Computed values

Formula & Space group & Case & Method & Result \\
\hline
Mg$_{2}$Cd$_{4}$S$_{5}$Se & P3m1, no. 156 & - & PET-OMat-S (machine-learned potential) & formation energy -0.88 eV/atom \\
RuCoAl2 & Fm-3m & - & PET-OMat-S (machine-learned potential) & formation energy -0.63 eV/atom \\
MgCd$_{7}$Se$_{3}$Te$_{5}$ & Cm, no. 8 & +1% strain applied along the [010] axis & HSE06@PBE & calculated bandgap energy 1.30 eV \\
manganese vanadium antimonide MnVSb$_{2}$ & P$\bar{3}$m1, no. 164 & - & WC & net magnetic moment μ 1.05 μB/atom \\